DFT results

compound, symmetry, system, functional, remark, isotropic ¹⁷⁷Hf hyperfine coupling a [MHz], axial ¹⁷⁷Hf hyperfine coupling b (A∥ = a + 2b) [MHz]
monoclinic HfO2, P21/c, "Al on Hf's site next to In on Hf's site, charge -1, spin 1/2, about C1 symmetry, nucleus: Hf with 7 O at 2.03 to 2.29 Å, 2.13 Å from the atom with the most spin", r2SCAN on HSE06 geometries, this charge is never the stable one; the isotropic part lacks core polarization, -22.0, 0.71